DFT results

When the band of the rock of NH3 bonded to Al (6 modes per cell) on AlN(0001) with NH2 and NH3 coadsorbed in a 3:1 ratio and occupying all top-layer Al sites (1.0 nm² cell) is calculated with rev-vdW-DF2 (remark: not checked against measurements; the slab has an unscreened polarization field), the I_IR per cell (E ⊥ surface) is 7.3 km/mol.